compound & space group & case & functional & remark & result \\
\hline
gallium orthovanadate & I4$_{1}$/amd & P = 6 GPa & DFT-r2SCAN & - & lowest zone-centre optic mode frequency (negative when imaginary) -110.4 cm-1; mean clamped-ion dielectric constant 4.695; n$_{∞}$ (orientational average) 2.167 \\
Y2AgSn & Amm2 & - & DFT-PBEsol & - & lowest zone-centre optic mode frequency (negative when imaginary) 75.49 cm-1; dimensionless electron–phonon coupling λ$_{el}$-ph 0.267; electron MFP at room temperature 4.940 nm \\
rock-salt cadmium(II) selenide & - & -1.2% (110) biaxial strain & PET-MAD-S 1.6 (machine-learned potential) & - & lowest zone-centre optic mode frequency (negative when imaginary) 97.64 cm-1 \\
Al3 C2 Ga1 O2 & Fmm2 & +1.6% axial strain along [010] at fixed cross-section & DFT-PBEsol & - & lowest zone-centre optic mode frequency (negative when imaginary) 154.9 cm-1 \\
Au1 In1 Sn2 & P4/mmm & - & PET-MAD-S 1.6 (machine-learned potential) & - & lowest zone-centre optic mode frequency (negative when imaginary) -31.18 cm-1 \\
Cu2 W1 & I4/mmm & - & HSEsol & - & lowest zone-centre optic mode frequency (negative when imaginary) 143.7 cm-1 \\
titanium(I) fluoride & R$\bar{3}$m & +2% (0001) biaxial strain & rVV10 & - & lowest zone-centre optic mode frequency (negative when imaginary) 146.9 cm-1 \\
Cl6 Cs1 Na1 Sr2 & R3 & - & DFT-PBEsol & - & lowest zone-centre optic mode frequency (negative when imaginary) 37.29 cm-1; mean clamped-ion dielectric constant 2.612; n$_{∞}$ (orientational average) 1.616; n$_{e}$ − n$_{o}$ -0.007 \\
Ag1 Ca1 H6 Rh1 & F$\bar{4}$3m & - & DFT-r2SCAN & - & lowest zone-centre optic mode frequency (negative when imaginary) 68.99 cm-1; mean clamped-ion dielectric constant 5.090; n$_{∞}$ (orientational average) 2.256; n$_{e}$ − n$_{o}$ 0.000 \\
Cl6 Hg1 Pt1 & C2/m & - & DFT (LDA) & - & lowest zone-centre optic mode frequency (negative when imaginary) 44.42 cm-1 \\
Cd3 Ni2 & P$\bar{3}$m1 & - & DFT-HSE06 & - & lowest zone-centre optic mode frequency (negative when imaginary) 93.12 cm-1 \\
ordered Cd$_{0.25}$Zn$_{0.75}$O & R3m & - & Hartree-Fock & - & lowest zone-centre optic mode frequency (negative when imaginary) 55.78 cm-1 \\
Ag1 Au1 Ca1 Ga1 Mg1 & C222$_{1}$ & - & DFT-r2SCAN & - & lowest zone-centre optic mode frequency (negative when imaginary) 34.83 cm-1 \\
L12 ZrPt$_{3}$ & Pm$\bar{3}$m & - & BEEF-vdW & - & lowest zone-centre optic mode frequency (negative when imaginary) 107.1 cm-1 \\
Pd2 Zn3 & P$\bar{3}$m1 & - & optB88-vdW & doubtful: the pseudopotential, basis or grid may have caused an error & lowest zone-centre optic mode frequency (negative when imaginary) 99.42 cm-1 \\
Al1 O3 P1 Sr3 & P6$_{3}$/mmc & - & SevenNet-0 (machine-learned potential) & - & lowest zone-centre optic mode frequency (negative when imaginary) -135.1 cm-1 \\
ordered Ba$_{0.5}$Sr$_{0.5}$Bi$_{5}$ & C2/m & [010]–[100] shear strain: +4.5% & DFT-r2SCAN & doubtful: it relaxed to a cell whose proportions differ from the given one's by over 8% & lowest zone-centre optic mode frequency (negative when imaginary) 21.11 cm-1 \\
In1 Ti1 Zn1 Zr1 & P4mm & - & HISS & - & lowest zone-centre optic mode frequency (negative when imaginary) 110.7 cm-1 \\
Cs2 Pb1 S3 Se1 Th1 & Pm & - & DFT-HSE06 & - & lowest zone-centre optic mode frequency (negative when imaginary) 32.53 cm-1 \\
Mo1 V1 Zr2 & Fm$\bar{3}$m & - & DFT-PBEsol & not the ground state & lowest zone-centre optic mode frequency (negative when imaginary) 124.0 cm-1 \\
corundum-type diindium trisulfide & - & [0001]–[1$\bar{1}$00] shear strain: +1.5% & DFT-PBEsol & - & lowest zone-centre optic mode frequency (negative when imaginary) 61.85 cm-1 \\
Ir1 Nb1 Pb1 & F$\bar{4}$3m & - & PET-OMat-S (machine-learned potential) & - & lowest zone-centre optic mode frequency (negative when imaginary) 153.9 cm-1 \\
Ba2 O3 Zn1 & Pnma & in the unit cell of Sr$_{2}$ZnO$_{3}$ & DFT-HSE06 & - & lowest zone-centre optic mode frequency (negative when imaginary) 51.79 cm-1 \\
pyrite-type SiN$_{2}$ & - & +2.4% equibiaxial strain in (001), other strain components zero & DFT-PBEsol & - & lowest zone-centre optic mode frequency (negative when imaginary) 381.1 cm-1; mean clamped-ion dielectric constant 5.750; n$_{∞}$ (orientational average) 2.398 \\
Cs2 Li4 P1 Sb1 & Pmm2 & - & PET-MAD-S 1.6 (machine-learned potential) & - & lowest zone-centre optic mode frequency (negative when imaginary) 35.38 cm-1 \\
Cu3Au-type VPt$_{3}$ & - & +1.5% strain applied along the [001] axis & DFT-PBEsol & - & lowest zone-centre optic mode frequency (negative when imaginary) 106.3 cm-1 \\
I2 Sr2 Te1 & R$\bar{3}$m & - & rVV10 & - & lowest zone-centre optic mode frequency (negative when imaginary) 45.63 cm-1 \\
LiCaCoH6 & F-43m & -1% biaxial strain in the (110) plane & DFT-PBEsol & - & lowest zone-centre optic mode frequency (negative when imaginary) 194.2 cm-1; mean clamped-ion dielectric constant 4.623; n$_{∞}$ (orientational average) 2.150 \\
tetragonal silver indium disulfide & - & [100]–[001] shear strain: +3% & DFT-PBEsol & - & lowest zone-centre optic mode frequency (negative when imaginary) 33.56 cm-1 \\
Heusler MnCo$_{2}$Si & Fm$\bar{3}$m & -1% (001) biaxial strain & DFT-PBEsol & - & lowest zone-centre optic mode frequency (negative when imaginary) 258.4 cm-1 \\
Ca2 Ga1 O6 Sb1 & C2/m & - & DFT-PBEsol & - & lowest zone-centre optic mode frequency (negative when imaginary) 81.44 cm-1; mean clamped-ion dielectric constant 4.358; n$_{∞}$ (orientational average) 2.087 \\
VMo2N3 & R32 & - & DFT-PBEsol & - & lowest zone-centre optic mode frequency (negative when imaginary) 254.1 cm-1; basal-plane resistivity due to electron-phonon scattering at room temperature 13.77 micro-ohm cm; e-ph resistivity at room temperature (I ∥ c) 10.13 micro-ohm cm; dimensionless electron–phonon coupling λ$_{el}$-ph 0.499; electron MFP at room temperature 6.106 nm \\